DFT results

hydroxylated (101) face of α-cristobalite SiO$_{2}$ with 4.9 OH nm⁻² present as single silanols, band of the O-H stretch of weakly hydrogen-bonded OH bonded to Si (one mode per cell) at the reacting site after the step O-H* + Mo(NMe2)4 → O-Mo(NMe2)3* + HNMe2, 1.6 nm² cell | r2SCAN+rVV10 (remark: such values missed their lab check in r2SCAN+rVV10; the product may have lower forms; rough for a hydrogen-bonded group) | anharmonic wavenumber estimated from a Morse potential 3518 1/cm
hydroxylated MgO(111), with 13.1 bridging OH per nm², band of the O-H stretch of hydrogen-bonded OH bonded to three Mg (the higher in wavenumber of 2 such; one mode per cell) at the reacting site after the step O-H* + Hf(NMe2)4 → O-Hf(NMe2)3* + HNMe2, 0.9 nm² cell | r2SCAN+rVV10 (remark: such values missed their lab check in r2SCAN+rVV10; the product may have lower forms; rough for a hydrogen-bonded group) | anharmonic wavenumber estimated from a Morse potential 3398 1/cm
amorphous InGaZnO$_{4}$ surface model (OH coverage = 6.9 nm⁻²), band of the O-H stretch of weakly hydrogen-bonded OH bonded to two Zn (one mode per cell) at the reacting site after the step O-H* + TiCl4 → O-TiCl3* + HCl, 1.2 nm² cell | r2SCAN+rVV10 (remark: such values missed their lab check in r2SCAN+rVV10; one small patch, and a learned potential made the glass; the product may have lower forms; rough for a hydrogen-bonded group) | anharmonic wavenumber estimated from a Morse potential 3592 1/cm
aminated monoclinic-phase HfO$_{2}$(001) surface with 3.8 nm⁻² bridging NH$_{2}$ plus 3.8 nm⁻² bridging OH, band of the O-H stretch of hydrogen-bonded OH bonded to two Hf (one mode per cell) at the reacting site before the step N-H* + SiMe3(NMe2) → N-SiMe3* + HNMe2, 1.1 nm² cell | r2SCAN+rVV10 (remark: such values missed their lab check in r2SCAN+rVV10; rough for a hydrogen-bonded group) | anharmonic wavenumber estimated from a Morse potential 2759 1/cm
amorphous Si3N4 with 4.3 NH2 and 4.3 NH per nm², band of the antisymmetric N-H stretch of weakly hydrogen-bonded NH2 bonded to Hf and Si (one mode per cell) at the reacting site after the step N-H* + HfCl4 → N-HfCl3* + HCl, 1.2 nm² cell | r2SCAN+rVV10 (remark: such values missed their lab check in r2SCAN+rVV10; one small patch, and a learned potential made the glass; the product may have lower forms; rough for a hydrogen-bonded group) | anharmonic wavenumber estimated from a Morse potential 3373 1/cm
AlN(10$\bar{1}$0) with NH$_{2}$ and H coadsorbed one per site on all first-layer Al and N atoms respectively, band of the less bonded N-H stretch of hydrogen-bonded NH2 bonded to Al (one mode per cell) at the reacting site after the step N-H* + HfCl4 → N-HfCl3* + HCl, 0.9 nm² cell | r2SCAN+rVV10 (remark: noisy force constants; the product may have lower forms; rough for a hydrogen-bonded group) | anharmonic wavenumber estimated from a Morse potential 3413 1/cm
La$_{2}$O$_{3}$(0001) (hexagonal, hydroxylated, 10.0 OH/nm²), band of the O-H stretch of weakly hydrogen-bonded OH bonded to two La (one mode per cell) at the reacting site before the step O-H* + MoO2Cl2 → O-MoO2Cl* + HCl, 1.2 nm² cell | r2SCAN+rVV10 (remark: such values missed their lab check in r2SCAN+rVV10; one of several forms of this termination; rough for a hydrogen-bonded group) | anharmonic wavenumber estimated from a Morse potential 3608 1/cm
hydroxylated monoclinic ZrO2(-111), with 4.5 bridging OH per nm², band of the O-H stretch of weakly hydrogen-bonded OH bonded to Zr (one mode per cell) at the reacting site after the step O-HfCl3* + H2O → O-HfCl2(OH)* + HCl (earlier: HfCl4 binds at O-H and loses Cl as HCl), 1.3 nm² cell | r2SCAN+rVV10 (remark: such values missed their lab check in r2SCAN+rVV10; the product may have lower forms; rough for a hydrogen-bonded group) | anharmonic wavenumber estimated from a Morse potential 3566 1/cm